Na$_2$TlAuO$_2$ (space group Pnnm, #58) / HSE / computed smallest direct gap: 0.71 eV
CaBeSi (space group P63/mmc) / r²SCAN / crystal density: 2.25 g/cm3 / cohesive energy: 3.91 eV/atom / D(E$_F$): 0.211 per eV per atom
ZrCuSiAs (space group P4/nmm, #129) / r²SCAN / ΔE$_f$: -0.7 eV/atom
ThCu$_2$Si$_2$ (space group I4/mmm, #139) / r²SCAN / V/N: 17 Å³/atom
Tb$_3$AuSnS$_7$ (space group P6$_3$, #173) / r²SCAN / ε$_∞$: 7.46 / lowest zone-center optical phonon frequency: 40 cm-1 / top of the phonon spectrum at Γ with the LO–TO correction applied: 399 cm-1 / average frequency ω$_{avg}$ of the polar lattice vibrations: 118 cm-1
Y$_2$B$_3$C$_2$ (space group Cmmm, #65) / r2SCAN+rVV10, from the optical spectrum / free-carrier plasma frequency ω$_p$: 4.75 eV
ThAu$_2$P$_2$ (space group P$\bar{3}$m1, #164) / r2SCAN, of the electrons alone, at long wavelengths / RI: 4.980 / birefringence δ: 0.700
WO$_2$F$_2$ (space group Fmm2, #42) / r2SCAN+rVV10 / crystal density: 6.79 g/cm3 / cohesive energy: 5.82 eV/atom
Rb$_2$CuTaSe$_4$ (space group Fddd, #70) / r2SCAN+rVV10 / computed E$_P$ at the smallest direct gap: 0.08 eV
ordered Ta$_{0.5}$Nb$_{0.5}$O$_2$ (space group Cmmm, #65) / r2SCAN+rVV10 / V/N: 12 Å³/atom
CsBeAs (space group Imma, #74), gap: HSE06, wavelength: 589, thickness: 500 / r2SCAN with independent particles and HSE06's gap, where absorption reaches 1 per μm / E(α = 1 μm⁻¹): 2.51 eV
Pb$_3$(BO$_3$)$_2$ (space group R$\bar{3}$c, #167) / r²SCAN / net magnetic moment μ: 0.0 μB per atom